We ran transition-state theory on rev-vdW-DF2//r²SCAN+rVV10 on the reaction O-H* + Si3H8 → O-SiH2(SiH3)* + SiH4 on methylated amorphous SiO2 as a model for SiOCH, with 2.8 Si–CH3 nm⁻² and 1.4 OH nm⁻² (1.45 nm² slab cell, gas phase at 10 Pa) (remark: this method missed its lab check on sticking probabilities; one patch of a glass that a learned potential made; the slab may have a lower form; with estimated vibrations) and found that its log10 of the forward rate constant from the adsorbed state (s⁻¹) at 250 °C is -3.8.

We ran HSE06-D3(BJ)//r²SCAN+rVV10 on the reaction Al(NMe2)* + F* + Ga(NMe2)3(g) → Al(NMe2)2* + GaF(NMe2)2(g) at a top Al atom (originally bonded to 3 O and 3 F) on F-terminated α-Al2O3(0001) (15.3 F/nm²) (1.37 nm² supercell) (remark: not checked against measurements; a state may be metastable) and found that its reaction energy of the ligand's uptake is 1.94 eV.

We ran DFT-r2SCAN on Se on O's site in monoclinic HfO2 (P21/c) (in its lowest form at each charge) (remark: not checked against measurements) and found that its lowest principal value of the force dipole tensor at defect charge q = 0 (positive when it dilates the crystal) is -1.0 eV, its intermediate eigenvalue of the elastic dipole tensor in charge state 0 (positive for lattice expansion) is 11.2 eV and its largest principal value of the elastic dipole tensor in charge state 0 (positive for lattice expansion) is 28.7 eV.

We ran PW6B95-D3(BJ)//ωB97X-D3(BJ) on an intermediate of the gas-phase oxidative addition Mo(CH2CHCH2)Cp(CO) + Si2H6 → Mo(CH2CHCH2)(SiH3)2Cp(CO) (in the singlet state, with the new bonds and those yet to be cleaved) (remark: not checked against measurements) and found that its ΔH_298 with respect to the isolated reactants is -148.6 kJ mol⁻¹.

When wz-AlN:Sc (16.7 at.% of cations) with Sc in unbroken [0001] columns (Al40Sc8N48 supercell, zero stress) is calculated with DFT (LDA), the longitudinal acoustic velocity along c (open circuit) is 9.84 km/s.

We ran DFT-PBEsol on Cu substituting for Al at the Σ5 (310)[001] symmetric tilt grain boundary in NiAl with the CsCl structure (one segregated atom for every 0.78 nm² of boundary) (remark: not checked against measurements) and found that its effect of solute on work of separation, per solute atom, Rice-Wang (positive = cohesion-enhancing, negative = embrittling), ground-state solute site on either fracture surface is 0.26 eV.

We ran HISS on oxygen vacancy in amorphous indium–gallium–zinc oxide (In:Ga:Zn atomic ratio 4:2:3) (remark: a learned potential made the glass; leaves out levels buried in the valence band; some of its traps are shallow in r2SCAN, and may ionise in a larger cell) and found that its standard deviation over sites of the occupied Kohn-Sham defect level, charge 0 is 0.50 eV.

When the point defect Cr_i in diamond cubic elemental silicon is calculated with r²SCAN with HSE06 band edges (remark: a lower state may be missing; a further charge may be stable), the highest stable charge state is 1 e and the lowest stable charge state is 0.00 e.